formula & symmetry & system & method & result \\
\hline
tetragonal Ag1 Co2 Hf2 & P4/mbm, No. 127 & - & PBEsol & second-order elastic constant C$_{33}$ 200.6 GPa; second-order elastic constant C$_{44}$ 72.63 GPa; Poisson's ratio (Voigt–Reuss–Hill average) 0.342; aggregate compressional wave velocity V$_P$ 4.372 km s⁻¹; polycrystalline transverse sound velocity 2.144 km s⁻¹; Debye temperature derived from elastic moduli 287.6 K \\
trigonal As2 Eu1 La1 Pd2 & P-3m1, No. 164 & - & PBEsol & mean atomic volume 21.4 Å3/atom \\
Cu2CoI4 & Fmm2 & +2.25% biaxial strain in the (001) plane, other dimensions held & r2SCAN & average nearest-neighbor distance 2.611 Å; min. Cu–1NN distance 2.631 Å; maximum first-shell Cu–neighbour separation r$_{max}$ 2.633 Å \\
trigonal Hg1 Se3 Te3 Zn5 & P3m1, No. 156 & - & PBEsol & mean atomic volume 26.2 Å3/atom \\